Task: estimate the r²SCAN+U result for K2CoO3 [Cmcm].
Answer: electrons per atom (filled shells, K 3p) 5.9, band centre from the valence band top (filled shells, K 3p) -12.74 eV, electrons per atom (filled shells, Co 3d) 6.9, band centre from the valence band top (filled shells, Co 3d) -4.06 eV, electrons per atom (filled shells, O 2p) 5.0 and band centre from the valence band top (filled shells, O 2p) -2.32 eV

Task: estimate the r²SCAN result for Rb4U5O16Cl2 [P21/c, monoclinic].
Answer: electrons per atom (filled shells, O 2p) 4.5, band centre from the valence band top (filled shells, O 2p) -2.55 eV, electrons per atom (filled shells, Cl 3p) 5.5 and band centre from the valence band top (filled shells, Cl 3p) -1.89 eV

Q: What does r²SCAN+rVV10 give for Na2AgPaBr8 [P2/m, monoclinic]?
A: The electrons per atom (filled shells, Ag 4d) is 9.9, the band centre from the valence band top (filled shells, Ag 4d) is -2.11 eV, the electrons per atom (filled shells, Pa 6d) is 2.6, the electrons per atom (filled shells, Pa 5f) is 1.6, the band centre from the valence band top (filled shells, Pa 5f) is -2.44 eV and the electrons per atom (filled shells, Br 4p) is 5.3.

Task: estimate the r²SCAN+rVV10 result for HgTl4OSe [P21/m, monoclinic].
Answer: electrons per atom (filled shells, O 2p) 4.9, band centre from the valence band top (filled shells, O 2p) -2.87 eV, electrons per atom (filled shells, Se 4p) 4.5 and band centre from the valence band top (filled shells, Se 4p) -1.85 eV

Q: What does r²SCAN+rVV10 give for ordered Ca3Sb1.5P0.5 [P21/c, monoclinic]?
A: The electrons per atom (filled shells, Sb 5s) is 1.8, the band centre from the valence band top (filled shells, Sb 5s) is -8.07 eV, the electrons per atom (filled shells, Sb 5p) is 5.0, the band centre from the valence band top (filled shells, Sb 5p) is -1.14 eV, the electrons per atom (filled shells, P 3p) is 5.0 and the band centre from the valence band top (filled shells, P 3p) is -1.63 eV.

Q: What does r²SCAN give for LaYSc3 [C2/m, monoclinic]?
A: The electrons per atom (filled shells, Sc 3d) is 1.7 and the band centre from the Fermi level (filled shells, Sc 3d) is -0.86 eV.

Q: What does r²SCAN+rVV10 give for Ba2RhPt3Bi4 [P-4m2]?
A: The electrons per atom (filled shells, Ba 5p) is 6.0, the band centre from the Fermi level (filled shells, Ba 5p) is -13.74 eV, the electrons per atom (filled shells, Rh 4d) is 8.6, the band centre from the Fermi level (filled shells, Rh 4d) is -1.86 eV, the electrons per atom (filled shells, Pt 5d) is 9.2 and the band centre from the Fermi level (filled shells, Pt 5d) is -3.22 eV.

Task: estimate the r²SCAN result for LaMg5Ir2 [Immm, orthorhombic].
Answer: electrons per atom (filled shells, La 5d) 2.4, band centre from the Fermi level (filled shells, La 5d) -2.23 eV, electrons per atom (filled shells, La 4f) 0.2, band centre from the Fermi level (filled shells, La 4f) -1.63 eV, electrons per atom (filled shells, Ir 5d) 8.7 and band centre from the Fermi level (filled shells, Ir 5d) -2.34 eV

Q: What does r²SCAN give for YSc2Cu4Ge2Si2 [Immm]?
A: The electrons per atom (filled shells, Ge 4s) is 1.4, the band centre from the Fermi level (filled shells, Ge 4s) is -9.14 eV, the electrons per atom (filled shells, Ge 4p) is 3.2, the band centre from the Fermi level (filled shells, Ge 4p) is -3.08 eV, the electrons per atom (filled shells, Si 3p) is 3.5 and the band centre from the Fermi level (filled shells, Si 3p) is -3.40 eV.

Q: What does r²SCAN give for Rh2HfGa [I4/mmm, tetragonal]?
A: The electrons per atom (filled shells, Rh 4d) is 8.3, the band centre from the Fermi level (filled shells, Rh 4d) is -3.12 eV, the electrons per atom (filled shells, Hf 5d) is 2.9, the band centre from the Fermi level (filled shells, Hf 5d) is -3.41 eV, the electrons per atom (filled shells, Ga 4s) is 1.1 and the band centre from the Fermi level (filled shells, Ga 4s) is -7.49 eV.

Q: What does r²SCAN give for Ba3Hf2TiO9 [P-3m1, trigonal]?
A: The electrons per atom (filled shells, O 2p) is 5.1 and the band centre from the valence band top (filled shells, O 2p) is -1.83 eV.

Task: estimate the r²SCAN+rVV10 result for Zn(NH3)CO3 [Pna21, orthorhombic].
Answer: electrons per atom (filled shells, Zn 3d) 9.9, band centre from the valence band top (filled shells, Zn 3d) -4.28 eV, electrons per atom (filled shells, C 2p) 1.4, band centre from the valence band top (filled shells, C 2p) -6.05 eV, electrons per atom (filled shells, O 2p) 4.9 and band centre from the valence band top (filled shells, O 2p) -3.29 eV